Computed values

monoclinic P21/c HfO2 co-doped with Sc (3.12%) and P (3.12%) on the cation sublattice, fully relaxed Hf30ScPO64 supercell, one special quasi-random structure; r2SCAN+rVV10; Born effective charge Z* of Sc (average) 3.93 e; Born effective charge Z* of Hf (average) 5.11 e; Born effective charge Z* of P (average) 3.90 e; Born effective charge Z* of O (average) -2.52 e
HfO2:(Sc,V) in the polar Pca2₁ phase, on 3.12% and 3.12% of cation sites respectively, fully relaxed Hf30ScVO64 supercell, one special quasi-random structure; r2SCAN+rVV10; Born effective charge Z* of Sc (average) 4.06 e; Born effective charge Z* of Hf (average) 5.23 e; Born effective charge Z* of V (average) 5.69 e; Born effective charge Z* of O (average) -2.60 e